Simulation summary

Ta2AlLuO8 (P2) | MACE-MPA-0 (machine-learned potential) (remark: doubtful: the cell and its end members may not have kept one structure) | mixing energy relative to LuTaO4 and AlTaO4 in the P2/c structure 33.59 meV atom⁻¹
ordered NbW0.2Mo0.8 (P4/mmm), (101) surface plane, 9.4 Å film | rev-vdW-DF2 (remark: doubtful: the cells may differ in a second way, such as a distortion that only some of them made, so their differences needn't come from the stated change) | vacuum work function 4.12 eV